Crystal & Symmetry & Case & Functional & Result \\
\hline
InAlO3 & R-3c & - & SevenNet-l3i5 (machine-learned potential) & lowest zone-centre optic mode frequency (negative when imaginary) -150.9 1/cm \\
orthorhombic ordered Ga$_{0.75}$Al$_{0.25}$P$_{0.5}$Sb$_{0.5}$ & Amm2, #38 & - & PBEsol+D3 & lowest zone-centre optic mode frequency (negative when imaginary) 41.39 1/cm \\
trigonal Ga$_{2}$AlSbAs$_{2}$ & P3m1, #156 & - & r²SCAN & lowest zone-centre optic mode frequency (negative when imaginary) 51.88 1/cm \\
monoclinic Mo$_{6}$C$_{5}$ & C2/m, #12 & - & PET-OMat-S (machine-learned potential) & lowest zone-centre optic mode frequency (negative when imaginary) 73.80 1/cm \\
BN & Fmm2 & - & r2SCAN+rVV10 & lowest zone-centre optic mode frequency (negative when imaginary) 766.7 1/cm \\
Sn2SSe & P4/mmm & - & PET-OMat-S (machine-learned potential) & lowest zone-centre optic mode frequency (negative when imaginary) -87.16 1/cm \\
MnZnOS & P3m1 & -0.75% uniaxial strain along [0001] & SevenNet-l3i5 (machine-learned potential) & lowest zone-centre optic mode frequency (negative when imaginary) 78.10 1/cm \\
trigonal ordered In$_{0.25}$Al$_{0.75}$N & P3m1, #156 & -0.5% (0001) biaxial strain & PBEsol & lowest zone-centre optic mode frequency (negative when imaginary) 93.63 1/cm; mean electronic dielectric constant ε$_{∞}$ 5.365 \\